DFT results

Task: estimate the rev-vdW-DF2 result for the band of the Si-O stretch of OH bonded to Hf and Si (mixed with the torsion of OH bonded to Si; 2 modes per cell) at the reacting site before the step Hf-O-H* + ZrCl4 → Hf-O-ZrCl3* + HCl (earlier: HfCl4 binds at O-H and loses Cl as HCl, then H2O replaces the grafted group's Cl with OH, releasing HCl (three times)) on α-cristobalite SiO2(101) with 4.9 single silanols per nm² (1.6 nm² cell).
Answer: ⟨d⟩ of the stretching bonds 1.682 Å

Task: estimate the r2SCAN result for Mg at an W site in a-W₃₆Si₁₄N₅₀ (mean over sites) (remark: a learned potential made the glass).
Answer: electrons lost by Mg according to Bader charge analysis 1.68 e, volume of the Bader basin of Mg 5.3 Å3, magnetic moment of Mg 0 μ_B and d_min(Mg–X), X = any neighbouring atom 2.03 Å